r2SCAN+rVV10 run on Bi2Po2Se (R-3m, #166) finished: electron density-of-states effective mass = 0.053 m_0, effective DOS N_c (T = 300 K) = 3.1e+17 cm^-3, energy separation between the two lowest conduction bands = 0.91 eV, m_h = 0.12 m_0, density of states effective mass of holes = 0.11 m_0, valence band effective density of states N_v at 300 K = 8.7e+17 cm^-3
r2SCAN+rVV10 run on PbTl6Cl8 (R-3, #148) finished: electron density-of-states effective mass = 4.0 m_0, effective DOS N_c (T = 300 K) = 2e+20 cm^-3, energy separation between the two lowest conduction bands = 0.00 eV, m_h = 1.9 m_0, density of states effective mass of holes = 5.7 m_0, valence band effective density of states N_v at 300 K = 3.4e+20 cm^-3
r2SCAN+rVV10 run on neptunium(V) fluoride (C2/c, #15) finished: electron density-of-states effective mass = 18 m_0, effective DOS N_c (T = 300 K) = 2e+21 cm^-3, spacing of the two lowest conduction bands in the spin channel of the CBM = 0.00 eV, opposite-spin CB edge relative to the overall CB minimum = 0.41 eV, m_h = 14 m_0, density of states effective mass of holes = 11 m_0
r2SCAN+U run on Ti2NiMgO6 (R3, #146) finished: electron density-of-states effective mass = 14 m_0, effective DOS N_c (T = 300 K) = 1.3e+21 cm^-3, spacing of the two lowest conduction bands in the spin channel of the CBM = 0.03 eV, m_h = 8.8 m_0, density of states effective mass of holes = 18 m_0, valence band effective density of states N_v at 300 K = 1.8e+21 cm^-3